Simulation summary

HSE06 on r2SCAN geometries run on α-Ga2O3 (R-3c) with Ti/(Ti+Ga) = 6.25% (2.6×10²¹ cm⁻³), periodic array of neutral dopants, undoped r2SCAN lattice, site symmetry 1, no SOC (remark: not checked against measurements; another form is close in energy, and other methods may prefer it) finished: calculated mean energy of the majority-spin Ti d level in the gap relative to the VBM = 3.28 eV, calculated onset of the majority-spin Ti d-derived gap states above the VBM = 3.26 eV, calculated top of the majority-spin Ti d level in the gap above the valence band edge = 3.29 eV, occupancy of the majority-spin in-gap Ti d level = 100 %, Ti contribution to the Ti d level within the band gap, majority-spin channel = 86 %